First-principles data

compound  symmetry  case  method  result
Co2Ag2Cu  C2/m  (0 0 1)-oriented surface, thickness t = 11.0 Å  GGA-PBEsol  work function 4.50 eV
BaSr3Sb2O  I4mm  (1 0 0)-oriented surface, thickness t = 9.9 Å  SevenNet-l3i5 (machine-learned potential)  surface energy 0.45 J/m²